Task: estimate the r²SCAN+rVV10 result for La3RuBr3 (space group I4132).
Answer: electrons per atom (filled shells, Br 4p) 5.3 and band centre from the Fermi level (filled shells, Br 4p) -5.11 eV

Task: estimate the r²SCAN+U shifted to the HSE06 gap result for orthorhombic Li₂NiO₂.
Answer: refractive index at long wavelengths 1.94, electronic permittivity 3.75, refractive index at 589 nm 1.99, birefringence at long wavelengths 0.171, birefringence at 589 nm 0.187 and Abbe number 25

Q: What does r²SCAN give for FeIr₂Al₈ (space group Immm)?
A: The states at the Fermi level is 0.17 per eV per atom.

Q: What does r²SCAN give for Ni₂ZnB (space group C2/m)?
A: The interband ε2 (3 eV) is 11 and the interband ε2 (5 eV) is 8.8.

Q: What does r²SCAN with spin–orbit coupling give for TiSnF₆ (space group C2/c)?
A: The r2SCAN gap with the coupling is 2.99 eV.

Q: What does HSE give for Cs₂IrBr₂F₄ (space group I4/mmm)?
A: The theoretical band gap is 1.87 eV.

Q: What does r²SCAN give for La₂Pt₇ (space group R3̄m)?
A: The resistivity times mean free path along worst axis is 24.8 ×10⁻¹⁶ Ω m².

Q: What does r²SCAN give for SrAlO(BO₃) (space group Pccn)?
A: The electrons per atom (filled shells, Al 3p) is 0.7, the band centre from the valence band top (filled shells, Al 3p) is -3.31 eV, the electrons per atom (filled shells, B 2p) is 1.1, the band centre from the valence band top (filled shells, B 2p) is -4.20 eV, the electrons per atom (filled shells, O 2p) is 5.1 and the band centre from the valence band top (filled shells, O 2p) is -2.28 eV.